DFT results

1. ilmenite-type MnSnO3: PBE largest site-resolved magnetic moment 4.05 μ_B, magnetic polarization J 0.00 T, magnetic energy difference ΔE = E_other − EFM (lowest-energy other order) -40 meV per magnetic atom
2. GdSbTe (P4/nmm): r2SCAN E_form -1.28 eV atom⁻¹
3. Cu2WCl6 (P21/c): r2SCAN mass density 4.28 g cm⁻³, energy relative to the most stable decomposition products 31 meV/atom, cohesion energy 3.44 eV atom⁻¹
4. MnCuSn (P63mc): r2SCAN mass density 7.41 g cm⁻³, cohesion energy 3.45 eV atom⁻¹, D(EF) 0.242 per eV per atom
5. Sr3Zr2O7 (I4/mmm): r2SCAN total magnetic moment per atom 0.00 μB per atom
6. Li2Mg2W2O9 (P-3c1): DD-r2SCANH with spin-orbit coupling DD-r²SCANH Eg(min. direct) − Eg(fundamental) 0.07 eV
7. Mn2MoBr7 (P2/c): r2SCAN+U+rVV10 total magnetic moment per atom 0.00 μB per atom
8. CuBeInS3 (Cc): r2SCAN calculated band gap Eg 1.36 eV
9. Ti2TcIn (Fm-3m): r2SCAN cell volume per atom 16.6 Å³ per atom
10. MoMnP (P-62m), double counting: fixed, kelvin: 600: PBEsol+DMFT at 600 K with a fixed double counting, paramagnetic DMFT bandgap Eg in the PM phase 0.0 eV, DMFT mass enhancement 1.7, electronic specific heat coefficient γ per formula unit from dynamical mean-field theory 22.9 mJ/(mol K²), largest long-time local moment (z component, paramagnetic DMFT) 1.1 μ_B, largest unscreened (instantaneous) local moment along one axis within DMFT 2.21 μ_B
11. Li2MnAgP2 (P4/nmm): r2SCAN cell volume per atom 17.0 Å³ per atom
12. YFeNi4 (P-6m2): r2SCAN mass density 7.69 g cm⁻³, energy relative to the most stable decomposition products 56 meV/atom, cohesion energy 4.79 eV atom⁻¹, D(EF) 0.72 per eV per atom
13. Ti2CO (R-3m): r2SCAN shear modulus G 145.2 GPa, Young's modulus of elasticity 362 GPa
14. TiOF (P21/m): r2SCAN+rVV10 cell volume per atom 11.3 Å³ per atom
15. Na3FeO4 (Pmn21): r2SCAN+U largest site-resolved magnetic moment 2.36 μ_B, magnetic polarization J 0.00 T, magnetic energy difference ΔE = E_other − EFM (lowest-energy other order) -1 meV per magnetic atom
16. Hf5Au4Al (P4/n): PBE cell volume per atom 19.6 Å³ per atom
17. Lu2BiO2 (I4/mmm): r2SCAN energy relative to the most stable decomposition products -51 meV/atom
18. HeNiO2 (R-3m): r2SCAN+rVV10 cell volume per atom 11.4 Å³ per atom
19. RbInBr2 (R-3m): r2SCAN+rVV10 E_form -1.31 eV atom⁻¹
20. MnSeO3 (R-3), double counting: following, kelvin: 600: PBEsol+DMFT at 600 K magnetic-ion contribution to the states at the poorer edge of the DMFT gap (0 if there is no gap or a wide band sets it) 3 %, DMFT average long-lived local moment per Mn atom 4.8 μ_B
21. BaCaBe4N4 (Cccm): HSE06 calculated band gap Eg 2.90 eV
22. PtCu3 (Pm-3m): PBE total magnetic moment per atom 0.00 μB per atom
23. BaB2O3F2 (P21): r2SCAN E_form -3.21 eV atom⁻¹
24. Pd4S (I41/amd): r2SCAN+rVV10 total magnetic moment per atom 0.00 μB per atom
25. GeSiH2Cl6 (Cm): r2SCAN+rVV10 calculated Eg^dir 5.29 eV
26. Ba2TiSi2O7Te (P4bm): r2SCAN+U cell volume per atom 16.1 Å³ per atom
27. LiTa2WAu2 (C2/m): r2SCAN cell volume per atom 16.6 Å³ per atom
28. Sn2AsSe (P4/mmm): PBE calculated band gap Eg 0.00 eV
29. Sc2V7O10 (P-1): r2SCAN+U mass density 5.00 g cm⁻³
30. CaRh5Ge3 (Cmcm): r2SCAN total magnetic moment per atom 0.00 μB per atom
31. Ba2ScAlTe5 (Cmc21): HSE06 calculated Eg^dir 1.82 eV
32. Cr2UWO8 (P2): r2SCAN mass density 7.98 g cm⁻³, cohesion energy 6.24 eV atom⁻¹